{"compound": "the gas-phase ion-pair formation e⁻ + GeOF2 → GeF2⁺ + O⁻ + e⁻", "method": "PBE0-D3(BJ)//ωB97X-D3(BJ)", "remark": "not checked against measurements", "thermochemical threshold energy at 0 K [eV]": 12.87}
{"compound": "ferroelectric Pca2_1 Hf0.5Zr0.5O2(001) film sandwiched between Mo(110) electrodes under short-circuit conditions", "system": "abrupt-interface single-domain slab with 8 cation planes, ordered cation arrangement, film lattice imposed in plane on bcc Mo, zero of polarization at cubic fluorite, 1/6 O inserted at the top interface per topmost cation, P toward the top electrode", "method": "r²SCAN+rVV10", "remark": "not checked against measurements", "shift of the top interface's electron barrier from the stoichiometric interface's [eV]": 0.13}
{"compound": "low quartz (SiO2)", "system": "vacancy on the silicon sublattice paired with hydrogen in an interstitial position (V_Si–H_i), net charge -3 e", "method": "r2SCAN", "remark": "such values missed their lab check; an unsure alignment", "initial-state O 1s binding-energy shift from the perfect crystal (one atom 3.0 Å from the defect's centre) [eV]": -3.59, "initial-state O 1s binding-energy shift from the perfect crystal (one atom 4.2 Å from the defect's centre) [eV]": -2.66, "initial-state O 1s binding-energy shift from the perfect crystal (one atom 4.3 Å from the defect's centre) [eV]": -5.32, "initial-state O 1s binding-energy shift from the perfect crystal (one atom 4.6 Å from the defect's centre) [eV]": -2.49, "initial-state O 1s binding-energy shift from the perfect crystal (one atom 4.8 Å from the defect's centre) [eV]": -2.34, "initial-state O 1s binding-energy shift from the perfect crystal (one atom 6.1 Å from the defect's centre) [eV]": -3.04}
{"compound": "gas-phase dissociative electron attachment e⁻ + EtCOMe → CH3CHC(O)CH3⁻ + H", "system": "parent molecule: 2-butanone", "method": "ωB97M-V//ωB97X-D3(BJ)", "remark": "not checked against measurements", "thermochemical threshold energy at 0 K [eV]": 2.35}
{"compound": "reaction VH3(g) + e⁻ → VH2(g) + H⁻(g)", "method": "r²SCAN-D4//ωB97X-D3(BJ)", "remark": "not checked against measurements", "thermochemical threshold energy at 0 K [eV]": 1.63}
{"compound": "gaseous ZnMe(NHMe)⁺", "system": "doublet, cation of: methyl(methylamido)zinc", "method": "ωB97X-D3(BJ)", "Zn-C distance (center to ligand) [Å]": 1.911, "Zn-N distance [Å]": 1.966, "C-Zn-N angle [degrees]": 179}
{"compound": "HF adsorbed on the clean m-ZrO2(-111) surface", "system": "coverage 0.75 per nm², reacted: split into F (on Zr) and H (on O), 1 F-H bond opened", "method": "ωB97M-V//r²SCAN+rVV10", "remark": "not checked against measurements; other products may be lower", "reactive adsorption energy from the gas (negative if exothermic) [eV]": -2.14}
{"compound": "wurtzite GaN", "space_group": "P63mc", "system": "Si on Ga's site next to interstitial F, charge 0, atom: F with 1 Si at 1.79 Å, 2 Ga at 2.02 Å and 5 N at 2.21 to 2.34 Å, part of the defect", "method": "PBEsol ΔSCF on r²SCAN geometries", "remark": "such values missed their lab check, which had only other elements", "core-level F 1s binding-energy shift (relative to F on N's site at charge +2) [eV]": -2.05}
{"compound": "near-interfacial V_O defect containing 2 added H atoms, a-HfO2 on a-InGaZn4O7", "system": "a-InGaZn4O7 side of interface 1, d = 2.7 Å", "method": "HISS", "remark": "one site in one model; shallow levels aren't counted; the passivant doesn't stay bonded at the defect", "stable charge across the gap of amorphous InGaZn4O7 [e]": 4}
{"compound": "the reaction Ir(MeCp)(cod)(g) + 75/2 H2O2(g) → Ir(s) + 14 CO2(g) + 47 H2O(g)", "system": "cod: 1,5-cyclooctadiene", "method": "ωB97M-V with measured sublimation enthalpies", "remark": "this method missed its lab check", "reaction enthalpy at 298 K [eV]": -122.20}
{"compound": "a-InZnO (In:Zn = 1:1)", "system": "O atom (bonded to 2 In and 1 Zn; 2.98 Å from the defect) at interstitial H (charge +1; as a hydroxyl; nearest metals In at 2.5 Å, In at 2.7 Å, In at 2.7 Å, Zn at 2.8 Å and Zn at 2.9 Å)", "method": "r2SCAN", "remark": "not checked against measurements; a learned potential made the glass; includes a lasting rearrangement of the glass; without the cell's charged background, about 0.2 eV higher per unit of positive charge; with the core hole its sign may differ", "initial-state O 1s binding-energy shift (relative to its element's mean in the defect-free film) [eV]": -0.14, "initial-state O 1s binding-energy shift (relative to the same atom without the defect) [eV]": 0.17}
{"compound": "polar orthorhombic (Pca21) HfO2 with Ba on 3.12% of the cation sites and compensating vacancies on 1.56% of the O sites", "system": "(111) film, in-plane biaxial strain +3%, a single quasi-random Hf31BaO63 configuration, best (lowest) unconstrained path found for reversing P in 32 f.u.", "method": "LDA", "remark": "not checked against measurements; the path passes a structure below both polar states", "switching barrier [meV per formula unit]": 15.7}